formula	space group	method	elastic shear modulus [GPa]	Young's modulus [GPa]
triclinic nickel(II) metavanadate	-	r2SCAN+U+rVV10	64	162
praseodymium titanium germanide PrTiGe	P4/nmm, no. 129	DFT-r2SCAN	46	113